{"formula": "RbKZnTe", "sg": "F-43m", "case": "on the lattice of RbKHgTe", "xc": "PET-MAD-S 1.6 (machine-learned potential)", "arithmetic mean of the Voigt and Reuss shear moduli [GPa]": 8.20, "polycrystalline Young's modulus (Hill) [GPa]": 20.83, "elastic stiffness constant C11 [GPa]": 23.03, "elastic stiffness constant C12 [GPa]": 11.09, "elastic stiffness constant C44 [GPa]": 10.15, "Poisson's ratio from the Hill-averaged bulk and shear moduli": 0.270}
{"formula": "BiTe2Cl4", "sg": "P-1", "xc": "PET-OMat-S+D3(BJ) (machine-learned potential)", "arithmetic mean of the Voigt and Reuss shear moduli [GPa]": 4.00, "polycrystalline Young's modulus (Hill) [GPa]": 10.58, "Poisson's ratio from the Hill-averaged bulk and shear moduli": 0.322}
{"formula": "rock-salt indium monoarsenide", "case": "on the lattice of InP", "xc": "PET-OMAD-S (machine-learned potential)", "arithmetic mean of the Voigt and Reuss shear moduli [GPa]": 30.59, "polycrystalline Young's modulus (Hill) [GPa]": 84.04, "elastic stiffness constant C11 [GPa]": 238.7, "elastic stiffness constant C12 [GPa]": 47.19, "elastic stiffness constant C44 [GPa]": 10.63, "Poisson's ratio from the Hill-averaged bulk and shear moduli": 0.374, "observed": "unstrained InAs (F-43m): shear modulus = 28 GPa, Young's modulus = 74 GPa, Poisson's ratio = 0.28 (polycrystal)"}
{"formula": "LaAgPb", "sg": "P63mc", "xc": "PET-MAD-S 1.6 (machine-learned potential)", "arithmetic mean of the Voigt and Reuss shear moduli [GPa]": 26.18, "polycrystalline Young's modulus (Hill) [GPa]": 68.55, "elastic stiffness constant C11 [GPa]": 100.3, "elastic stiffness constant C12 [GPa]": 61.20, "elastic stiffness constant C13 [GPa]": 37.14, "elastic stiffness constant C33 [GPa]": 79.01}
{"formula": "Mg2HgZn2Te5", "sg": "I-4m2", "xc": "PET-MAD-S 1.6 (machine-learned potential)", "arithmetic mean of the Voigt and Reuss shear moduli [GPa]": 16.71, "polycrystalline Young's modulus (Hill) [GPa]": 44.05, "elastic stiffness constant C11 [GPa]": 66.97, "elastic stiffness constant C12 [GPa]": 19.55, "elastic stiffness constant C13 [GPa]": 33.28, "elastic stiffness constant C33 [GPa]": 56.54}
{"formula": "SrPtSb", "sg": "P63/mmc", "xc": "SevenNet-0 (machine-learned potential)", "arithmetic mean of the Voigt and Reuss shear moduli [GPa]": 17.85, "polycrystalline Young's modulus (Hill) [GPa]": 49.03, "elastic stiffness constant C11 [GPa]": 120.2, "elastic stiffness constant C12 [GPa]": 85.59, "elastic stiffness constant C13 [GPa]": 36.88, "elastic stiffness constant C33 [GPa]": 70.48}
{"formula": "MgPt2", "sg": "Fd-3m", "case": "on the lattice of MgNi2", "xc": "EAM (force field)", "arithmetic mean of the Voigt and Reuss shear moduli [GPa]": 62.12, "polycrystalline Young's modulus (Hill) [GPa]": 172.4, "elastic stiffness constant C11 [GPa]": 351.2, "elastic stiffness constant C12 [GPa]": 207.4, "elastic stiffness constant C44 [GPa]": 56.33, "Poisson's ratio from the Hill-averaged bulk and shear moduli": 0.388}
{"formula": "CaB2GeO6", "sg": "R-3", "xc": "r2SCAN", "arithmetic mean of the Voigt and Reuss shear moduli [GPa]": 75.31, "polycrystalline Young's modulus (Hill) [GPa]": 192.2, "elastic stiffness constant C11 [GPa]": 342.2, "elastic stiffness constant C12 [GPa]": 97.82, "elastic stiffness constant C13 [GPa]": 82.53}